formula & symmetry & system & method & remark & result \\
\hline
β-gallium oxide & C2/m & Al_Ga–In_Ga pair & HSE & - & Eb (Al_Ga^{0} + In_Ga^{0} ⇌ (Al_Ga-In_Ga)^{0}, energy cost of separating the pair) 0.03 eV \\
α-quartz silica & - & C_O–Cu_i pair & PBE0 & C_O–Cu_i(+3) may not be converged; the host may rearrange around C_O–Cu_i(+3) & Eb (C_O^{2+} + Cu_i^{+} ⇌ (C_O-Cu_i)^{3+}, energy cost of separating the pair) -1.53 eV \\
HZO (HfZrO4) & Pc & Al_Zr–Sc_Hf pair, ordered alloy phase & r²SCAN & the host may rearrange around Al_Zr–Sc_Hf(0); Al_Zr–Sc_Hf can rearrange into a lower defect & Eb (Al_Zr^{0} + Sc_Hf^{0} ⇌ (Al_Zr-Sc_Hf)^{0}, energy cost of separating the pair) 0.74 eV \\
aluminum nitride (AlN) & - & Zn_Al–V_Al pair & PBE0 & Zn_Al–v_Al can rearrange into a lower defect; v_Al can rearrange into a lower defect & Eb (Zn_Al^{-} + V_Al^{+} ⇌ (Zn_Al-V_Al)^{0}, energy cost of separating the pair) 0.56 eV; Eb (Zn_Al^{-} + V_Al^{0} ⇌ (Zn_Al-V_Al)^{-}, energy cost of separating the pair) 0.04 eV; Eb (Zn_Al^{-} + V_Al^{-} ⇌ (Zn_Al-V_Al)^{2-}, energy cost of separating the pair) -0.23 eV; Eb (Zn_Al^{-} + V_Al^{2-} ⇌ (Zn_Al-V_Al)^{3-}, energy cost of separating the pair) -0.79 eV \\
gallium nitride (GaN) & - & Be_Ga–Zn_Ga pair & r²SCAN & - & Eb (Be_Ga^{0} + Zn_Ga^{-} ⇌ (Be_Ga-Zn_Ga)^{-}, energy cost of separating the pair) 0.33 eV; Eb (Be_Ga^{-} + Zn_Ga^{-} ⇌ (Be_Ga-Zn_Ga)^{2-}, energy cost of separating the pair) -0.44 eV \\
monoclinic hafnium oxide & - & Ba_Hf–Lu_Hf pair & r²SCAN & the host may rearrange around Ba_Hf–Lu_Hf(-1); the host may rearrange around Ba_Hf(0) & Eb (Ba_Hf^{0} + Lu_Hf^{-} ⇌ (Ba_Hf-Lu_Hf)^{-}, energy cost of separating the pair) 0.31 eV \\
monoclinic zirconia & - & Ca_Zr–Ti_Zr pair & PBE0 & the host may rearrange around Ca_Zr–Ti_Zr(0); the host may rearrange around Ca_Zr(0) & Eb (Ca_Zr^{0} + Ti_Zr^{0} ⇌ (Ca_Zr-Ti_Zr)^{0}, energy cost of separating the pair) 0.51 eV \\
InGaZnO4 & P2/m & Mg on Zn's site next to a vacancy of Zn, an ordered alloy & r²SCAN & - & Eb (Mg_Zn^{0} + V_Zn^{2-} ⇌ (Mg_Zn-V_Zn)^{2-}, energy cost of separating the pair) 0.05 eV \\
alpha-alumina & R-3c & F_O–Hf_Al pair & HSE & some electrons of F_O–Hf_Al(-4) may be the host's own; some electrons of Hf_Al(-2) may be the host's own & Eb (Fermi level at the conduction band minimum, energy cost of separating the pair) 2.85 eV \\
rutile GeO2 & P42/mnm & Si on Ge's site next to a vacancy of Ge & PBE0 & Si_Ge–v_Ge(-4) may not be converged; Si_Ge–v_Ge can rearrange into a lower defect; v_Ge(-4) may not be converged; v_Ge can rearrange into a lower defect & Eb (Si_Ge^{0} + V_Ge^{4-} ⇌ (Si_Ge-V_Ge)^{4-}, energy cost of separating the pair) 0.22 eV \\
4H-silicon carbide & - & F_i–F_i pair & HSE & - & Eb (F_i^{-} + F_i^{+} ⇌ (F_i-F_i)^{0}, energy cost of separating the pair) 1.70 eV; Eb (F_i^{-} + F_i^{-} ⇌ (F_i-F_i)^{2-}, energy cost of separating the pair) -0.43 eV \\
wurtzite beryllium oxide & P6_3mc & B_Be–B_Be pair & r²SCAN & - & Eb (B_Be^{+} + B_Be^{+} ⇌ (B_Be-B_Be)^{2+}, energy cost of separating the pair) -0.79 eV; Eb (B_Be^{-} + B_Be^{+} ⇌ (B_Be-B_Be)^{0}, energy cost of separating the pair) 1.98 eV; Eb (B_Be^{-} + B_Be^{0} ⇌ (B_Be-B_Be)^{-}, energy cost of separating the pair) 2.57 eV; Eb (B_Be^{-} + B_Be^{-} ⇌ (B_Be-B_Be)^{2-}, energy cost of separating the pair) 1.55 eV \\
gallium arsenide (GaAs) & - & Mg_Ga–O_As pair & HSE & - & Eb (Fermi level at the valence band maximum, energy cost of separating the pair) 1.37 eV; Eb (Fermi level in the middle of the gap, energy cost of separating the pair) 1.37 eV; Eb (neutral defects, energy cost of separating the pair) 2.41 eV \\
MgO & Fm-3m & B on Mg's site next to B on Mg's site & r²SCAN & - & Eb (B_Mg^{+} + B_Mg^{+} ⇌ (B_Mg-B_Mg)^{2+}, energy cost of separating the pair) 0.73 eV; Eb (B_Mg^{0} + B_Mg^{0} ⇌ (B_Mg-B_Mg)^{0}, energy cost of separating the pair) 4.45 eV; Eb (B_Mg^{-} + B_Mg^{0} ⇌ (B_Mg-B_Mg)^{-}, energy cost of separating the pair) 4.47 eV \\
2H-WSe2 & P63/mmc & Cl on Se's site next to a vacancy of Se & HSE & - & Eb (Fermi level at the valence band maximum, energy cost of separating the pair) 0.14 eV; Eb (Fermi level in the middle of the gap, energy cost of separating the pair) 0.25 eV; Eb (Fermi level at the conduction band minimum, energy cost of separating the pair) 0.72 eV; Eb (neutral defects, energy cost of separating the pair) 0.77 eV \\
zircon-type hafnium silicate & - & B_Si–P_Si pair & r²SCAN & - & Eb (B_Si^{+} + P_Si^{+} ⇌ (B_Si-P_Si)^{2+}, energy cost of separating the pair) -0.24 eV; Eb (B_Si^{0} + P_Si^{+} ⇌ (B_Si-P_Si)^{+}, energy cost of separating the pair) 0.01 eV; Eb (B_Si^{-} + P_Si^{+} ⇌ (B_Si-P_Si)^{0}, energy cost of separating the pair) 0.27 eV; Eb (B_Si^{-} + P_Si^{-} ⇌ (B_Si-P_Si)^{2-}, energy cost of separating the pair) -0.22 eV \\